When Sr3NbSb3O [Pnma] is calculated with r2SCAN+rVV10, the net magnetization is 0.00 μB/atom.

When tetragonal Ni₄Ba₃P₄H₂ [P4/mmm] is calculated with DFT-r2SCAN, the net magnetization is 0.00 μB/atom.

When trigonal Bi₂Mn₂Mg [P-3m1] is calculated with DFT-r2SCAN, the net magnetization is 0.00 μB/atom.

When LiIn(CO3)2 [R-3] is calculated with DFT-HSE06, the net magnetization is 0.00 μB/atom.

We ran DFT-r2SCAN on LiCa3Ag2P3 [Amm2] and found that its net magnetization is 0.00 μB/atom.

We ran DFT-r2SCAN on rhombohedral Na₅GeP₃O₁₂ [R32] and found that its net magnetization is 0.00 μB/atom.

We ran r2SCAN+rVV10 on CsK2P [Fm-3m] and found that its net magnetization is 0.00 μB/atom.

When monoclinic TeO₂ (tellurium dioxide) [P2₁/c] is calculated with DFT-HSE06, the net magnetization is 0.00 μB/atom.

We ran DFT-r2SCAN on CaLa5Al2 [Amm2] and found that its net magnetization is 0.00 μB/atom.

We ran DFT-PBEsol on orthorhombic Cr₃C₂ (chrome carbide) [Cmcm] and found that its net magnetization is 0.00 μB/atom.

We ran r2SCAN+rVV10 on rock-salt ytterbium monoselenide and found that its net magnetization is 0.00 μB/atom.

We ran r2SCAN+D4 on monoclinic PSCl [Cc] and found that its net magnetization is 0.00 μB/atom.

When orthorhombic lead zirconate is calculated with DFT-r2SCAN, the net magnetization is 0.00 μB/atom.

We ran DFT-HSE06 on orthorhombic AgCuSe (copper silver selenide) [Cmme] and found that its net magnetization is 0.00 μB/atom.

We ran DFT-r2SCAN on monoclinic MoBa₂Li₂O₆ [C2/m] and found that its net magnetization is 0.00 μB/atom.

When orthorhombic Cu₅K₂Te₅ [Cmcm] is calculated with DFT-r2SCAN, the net magnetization is 0.00 μB/atom.

We ran DFT-r2SCAN on cubic AlBeCoTi [F-43m] and found that its net magnetization is 0.00 μB/atom.

When Ac3Rh2Au2 [Cmmm] is calculated with DFT-r2SCAN, the net magnetization is 0.00 μB/atom.

When monoclinic SrGeP₂S₆ [P2₁] is calculated with r2SCAN+rVV10, the net magnetization is 0.00 μB/atom.

We ran optB86b-vdW on Sb2OS2 [P4/nmm] and found that its net magnetization is 0.00 μB/atom.

We ran DFT-PBEsol on BiSbO3 [Pna21] and found that its net magnetization is 0.00 μB/atom.

When Pt2Ga3 [P-3m1] is calculated with optB86b-vdW, the net magnetization is 0.00 μB/atom.

We ran DFT-r2SCAN on tetragonal Tc₂MoZr [P4/mmm] and found that its net magnetization is 0.00 μB/atom.

When orthorhombic ZnCsAs [Cmce] is calculated with r2SCAN+rVV10, the net magnetization is 0.00 μB/atom.